Calculated properties

Within r²SCAN + SOC, free holes in Nb1 O2 in P2/c (remark: The undoped crystal's own electrons and holes change the coefficient by 10 μV/K or more up to 10²¹ per cm³ at 300 K, up to 10²¹ at 600 K and up to 10²¹ at 900 K, and the second set's often at heavier doping and lower temperature too. Those values, of which some even have their sign reversed, hang on the overlap, and on giving electrons and holes the same relaxation time. r2SCAN can close a real gap) is found to have a Seebeck coefficient at 300 K (doping 1e+18 per cm³) of 8 μV/K, a Seebeck coefficient at 300 K (doping 1e+19 per cm³) of 8 μV/K, a Seebeck coefficient at 300 K (doping 1e+20 per cm³) of 10 μV/K and a Seebeck coefficient at 300 K (doping 1e+21 per cm³) of 15 μV/K.

Within HSE, Mg3 Ni3 O8 Pd1 in R-3m is found to have an electronic permittivity of 4.18, a refractive index of 2.04, a birefringence of 0.129, a reflectance below the gap of 0.118 and an electronic polarisability of 18.3 Å³ per formula unit.

Within r²SCAN, the Mg 2p XPS peak of AlB2-type MgB2 in P6/mmm (reference: magnesium, in space group 194) is found to have a binding energy from the Fermi level of 49.32 eV, a binding energy shift of -0.18 eV, an initial state part of the shift of -0.89 eV and a screening part of the shift of 0.71 eV.

Ba2 Ge1 N2 in Cmce was studied in r²SCAN, where its rms displacement along one axis at 298 K (Ba) equals 0.109 Å, its rms displacement along one axis at 298 K (Ge) equals 0.107 Å and its rms displacement along one axis at 298 K (N) equals 0.122 Å.

Within r²SCAN, Al1 Ga1 S4 Sr1 in P4/nbm (absolute temperature 300 K) is found to have a lattice thermal conductivity (a) of 2.2 W/(m K), a lattice thermal conductivity (b) of 2.2 W/(m K) and a lattice thermal conductivity (c) of 7.2 W/(m K).

Within r²SCAN+rVV10, Ag1 Ba1 La1 Te3 in Cmcm (absolute temperature 300 K) is found to have a median speed (heat carriers along the worst direction) of 1.4 km/s and a median lifetime (heat carriers along the worst direction) of 16 ps.

Ca1 S3 Sn2 in I4/mmm was studied in r²SCAN + SOC (remark: The undoped crystal's own electrons and holes change the coefficient by 10 μV/K or more up to 10¹⁹ per cm³ at 600 K and up to 10¹⁹ at 900 K, and the second set's often at heavier doping and lower temperature too. Those values hang on the gap, and on giving electrons and holes the same relaxation time. r2SCAN usually makes a gap too narrow. HSE06 gives these bands a gap of 0.47 eV), where its undoped Seebeck coefficient (300 K) equals 165 μV/K, its undoped Seebeck coefficient (600 K) equals 92 μV/K and its undoped Seebeck coefficient (900 K) equals 67 μV/K.

CrTiF6 in P-1 was studied in r²SCAN+U, where its rms displacement at 298 K (Cr, a) equals 0.076 Å, its rms displacement at 298 K (Cr, b) equals 0.075 Å, its rms displacement at 298 K (Cr, c) equals 0.072 Å, its rms displacement at 298 K (Ti, a) equals 0.078 Å, its rms displacement at 298 K (Ti, b) equals 0.077 Å and its rms displacement at 298 K (Ti, c) equals 0.072 Å.

Within r²SCAN, N3 Sc1 W1 in R3c is found to have a largest Pockels coefficient of 14.0 pm/V, a largest n3r of 442 pm/V and a largest n3r over the permittivity along the field of 16.2 pm/V.

Within r²SCAN + SOC, n-type conduction in As1 Ga1 In1 P1 in R3m (remark: The undoped crystal's own electrons and holes change the coefficient by 10 μV/K or more up to 10¹⁸ per cm³ at 600 K and up to 10¹⁹ at 900 K, and the second set's often at heavier doping and lower temperature too. Those values hang on the gap, and on giving electrons and holes the same relaxation time. r2SCAN usually makes a gap too narrow. HSE06 gives these bands a gap of 0.61 eV) is found to have a Seebeck coefficient at 900 K (doping 1e+18 per cm³) of -148 μV/K, a Seebeck coefficient at 900 K (doping 1e+19 per cm³) of -173 μV/K and a Seebeck coefficient at 900 K (doping 1e+20 per cm³) of -110 μV/K.

Within r²SCAN, GdBi2O4I in P4/mmm (at 300 K) is found to have a frequency below which heat is carried in 100 nm grains (50%) of 70 cm-1 and a frequency below which heat is carried in 100 nm grains (90%) of 291 cm-1.

Free holes in Ca1 O4 Sr1 in C2/m was studied in r²SCAN + SOC, where its Seebeck coefficient at 300 K (doping 1e+18 per cm³) equals 720 μV/K, its Seebeck coefficient at 300 K (doping 1e+19 per cm³) equals 522 μV/K, its Seebeck coefficient at 300 K (doping 1e+20 per cm³) equals 325 μV/K and its Seebeck coefficient at 300 K (doping 1e+21 per cm³) equals 143 μV/K.